Computed values

| formula | symmetry | system | functional | result |
|---|---|---|---|---|
| Ru2SrGe2 | I4/mmm | - | r²SCAN | shear modulus 57 GPa; Young's modulus 140 GPa |
| Ce5N4F | C2/m | - | r²SCAN | density 7.77 g/cm³; energy above competing phases 8 meV/atom; cohesive energy 5.94 eV/atom; states at Fermi level 0.54 per eV per atom |
| BiSnK2 | P21/m | - | r²SCAN | density 4.46 g/cm³; energy above competing phases -19 meV/atom; cohesive energy 2.27 eV/atom |
| InNiMg4 | Immm | - | phonons alone in r²SCAN, at 300 K | mean free path of electrons at 300 K in r2SCAN, with any correction for spin-orbit coupling 14.3 nm; phonon-limited resistivity at 300 K 14.49 μΩ cm |
| Bi4Se3S3 | Pmc21 | - | r²SCAN+rVV10 | shear modulus 17 GPa; Young's modulus 44 GPa |
| Ca3N | P63/mcm | wavelength: 1064, thickness: 10 | PBEsol, from the optical spectrum | plasma energy of the free electrons 3.23 eV |
| PbCsPS4 | Pnma | (2 0 1) facet | r²SCAN+rVV10 | surface energy 0.28 J/m2 |
| Al2SiSe | I-42d | - | r²SCANh | calculated band gap 1.89 eV |